{"compound": "boundary diffusion of Sn in hcp Ru along the (10-12)[1-210] symmetric tilt boundary", "method": "GGA-PBEsol", "remark": "the same calculation in r2SCAN missed its lab check", "activation energy including any defect formation (along [1-210]) [eV]": 3.89, "activation energy including any defect formation (along [10-1-1]) [eV]": 4.45, "activation energy in the easiest direction minus the bulk's [eV]": -1.17, "activation energy in the easiest direction minus the bulk's, plus the segregation energy [eV]": -1.72}
{"compound": "Al diffusion along the Σ7 (321)[-111] symmetric tilt grain boundary in bcc Mo", "method": "RPBE", "remark": "the same calculation in r2SCAN missed its lab check", "activation energy including any defect formation (along [-111]) [eV]": 1.69, "activation energy including any defect formation (along [1-45]) [eV]": 3.20, "activation energy in the easiest direction minus the bulk's [eV]": -2.30, "activation energy in the easiest direction minus the bulk's, plus the segregation energy [eV]": -2.64}
{"compound": "Ge diffusion along the Σ5 (210)[001] symmetric tilt grain boundary in fcc Rh", "method": "GGA-PBEsol", "remark": "the same calculation in r2SCAN missed its lab check", "activation energy including any defect formation (along [001]) [eV]": 1.84}